DFT results

## B20 chromium monosilicide, (001) surface, slab thickness = 6.9 Å
DFT (PBE) results
remark: doubtful
density of states within about 0.2 eV of the Fermi energy: 0.767 states/eV per atom
degree of spin polarisation around E_F: 11.81 %
largest on-site spin moment: 1.791 Bohr magnetons

## CoNiSi4 (P4/mmm), (101) surface, 12.3 Å film
revPBE results
density of states within about 0.2 eV of the Fermi energy: 0.261 states/eV per atom

## MnO (manganous oxide), (001) thin film, thickness: approx. 11 Å
DFT (PBE) results
remark: not the ground state
density of states within about 0.2 eV of the Fermi energy: 0.336 states/eV per atom
degree of spin polarisation around E_F: 37.47 %
largest on-site spin moment: 4.402 Bohr magnetons

## rock-salt TiN (Fm-3m), (001) surface, 8.4 Å film
DFT (PBE) results
density of states within about 0.2 eV of the Fermi energy: 0.522 states/eV per atom

## iron cobalt boride FeCoB2 (Pmn21, no. 31), (100) surface, slab thickness = 6.0 Å
WC results
density of states within about 0.2 eV of the Fermi energy: 0.655 states/eV per atom
degree of spin polarisation around E_F: -44.78 %
largest on-site spin moment: 2.121 Bohr magnetons

## Ti4Al2CN (P-3m1, no. 164), (10-10) surface, slab thickness = 7.8 Å
DFT-LDA results
density of states within about 0.2 eV of the Fermi energy: 0.734 states/eV per atom

## FeNiB2 (Amm2), (110) surface, 6.2 Å film
RPBE results
density of states within about 0.2 eV of the Fermi energy: 0.490 states/eV per atom
degree of spin polarisation around E_F: -8.70 %
largest on-site spin moment: 1.315 Bohr magnetons

## Ag-Cu-Sn compound Ag3CuSn2 (Immm, no. 71)
DFT (PBE) results
density of states within about 0.2 eV of the Fermi energy: 0.333 states/eV per atom

## Ti4CN (I-4m2, no. 119), (100) surface, slab thickness = 6.2 Å
vdW-DF-cx results
density of states within about 0.2 eV of the Fermi energy: 0.723 states/eV per atom

## MgCd, (110) film, about 8 Å thick
DFT (PBEsol) results
density of states within about 0.2 eV of the Fermi energy: 0.377 states/eV per atom

## NiIrSi2 (Pmn21), (100) surface, 5.2 Å film
r2SCAN meta-GGA results
density of states within about 0.2 eV of the Fermi energy: 0.414 states/eV per atom

## hafnium tungsten oxide HfWO4 (P4/mmm, no. 123), (101) surface, slab thickness = 11.5 Å
DFT-LDA results
density of states within about 0.2 eV of the Fermi energy: 0.571 states/eV per atom

## PtZnGa8 (C222), (010) surface, 17.3 Å film
DFT (PBE) results
density of states within about 0.2 eV of the Fermi energy: 0.359 states/eV per atom

## ordered W0.5Mo0.5GeSi (Cmmm, no. 65)
DFT (PBE) results
density of states within about 0.2 eV of the Fermi energy: 0.162 states/eV per atom
Voigt–Reuss–Hill shear modulus: 160.5 GPa
Young's modulus E in the Hill approximation: 375.0 GPa
isotropic Poisson ratio (VRH): 0.168
longitudinal wave speed c_L in a polycrystal: 6.622 km s⁻¹
transverse acoustic velocity v_T in polycrystalline form: 4.183 km s⁻¹

## Co2AlSi2 (P-3m1), (0001) surface, 13.9 Å film
DFT (PBEsol) results
density of states within about 0.2 eV of the Fermi energy: 0.282 states/eV per atom

## 1T-platinum(IV) selenide (P-3m1, no. 164), 2D slab, thickness of 4 layers
DFT-LDA results
remark: doubtful
density of states within about 0.2 eV of the Fermi energy: 0.209 states/eV per atom

## WC-type niobium(III) nitride (P-6m2, no. 187), (11-20) surface, slab thickness = 5.9 Å
r2SCAN meta-GGA results
density of states within about 0.2 eV of the Fermi energy: 0.574 states/eV per atom

## ordered W0.5Mo0.5Si2 (Cmmm, no. 65), (100) surface, slab thickness = 4.5 Å
DFT-LDA results
density of states within about 0.2 eV of the Fermi energy: 0.750 states/eV per atom

## hafnium tantalum carbide HfTa2C3 (I4/mmm, no. 139), (001) surface, slab thickness = 6.7 Å
rev-vdW-DF2 results
remark: doubtful: the k-mesh, or the interpolation on it, may be too coarse
density of states within about 0.2 eV of the Fermi energy: 0.236 states/eV per atom

## ordered Ta0.5Nb0.5N (Imm2, no. 44)
rev-vdW-DF2 results
density of states within about 0.2 eV of the Fermi energy: 0.071 states/eV per atom

## ruthenium carbide RuC2 (Pmmn, no. 59), (100) surface, slab thickness = 5.1 Å
optB88-vdW results
remark: doubtful: the cells may differ in a second way, such as a distortion that only some of them made, so their differences needn't come from the stated change
density of states within about 0.2 eV of the Fermi energy: 0.698 states/eV per atom

## C54-titanium disilicide, (001) surface, slab thickness = 10.6 Å
PW91 results
density of states within about 0.2 eV of the Fermi energy: 0.566 states/eV per atom

## RhGe (Pnma)
DFT (PBE) results
density of states within about 0.2 eV of the Fermi energy: 0.435 states/eV per atom

## Y2Al3SnSi (Cm), (010) surface, 6.2 Å film
r2SCAN meta-GGA results
density of states within about 0.2 eV of the Fermi energy: 0.538 states/eV per atom

## ordered In0.5Al0.5As (P-3m1, no. 164), (10-10) surface, slab thickness = 10.0 Å
PBEsol+D3(BJ) results
density of states within about 0.2 eV of the Fermi energy: 0.469 states/eV per atom

## titanium molybdenum nitride TiMoN (I41md, no. 109), (110) surface, slab thickness = 5.9 Å
r2SCAN meta-GGA results
density of states within about 0.2 eV of the Fermi energy: 0.857 states/eV per atom

## La-Cu-Al compound LaCuAl3 (I4mm, no. 107)
r2SCAN meta-GGA results
density of states within about 0.2 eV of the Fermi energy: 0.265 states/eV per atom

## hexagonal close-packed yttrium, (0001) surface, slab thickness = 8.4 Å
DFT (PBE) results
density of states within about 0.2 eV of the Fermi energy: 2.205 states/eV per atom

## AgY (Pm-3m), (110) surface, 7.6 Å film
DFT (PBEsol) results
density of states within about 0.2 eV of the Fermi energy: 0.974 states/eV per atom

## hexagonal close-packed elemental lithium
DFT (PBE) results
density of states within about 0.2 eV of the Fermi energy: 0.492 states/eV per atom
Fermi velocity averaged over the Fermi surface: 7.675 10⁵ m/s

## tantalum niobium phosphide Ta2NbP3, (10-10) thin film, film thickness ca. 10 Å, Miller–Bravais indices {11-20} in the hexagonal parent, W substitution at the outermost Ta positions
optB86b-vdW results
density of states within about 0.2 eV of the Fermi energy: 0.640 states/eV per atom

## W-Mo compound WMo6 (C2/m, no. 12)
RPBE results
density of states within about 0.2 eV of the Fermi energy: 0.609 states/eV per atom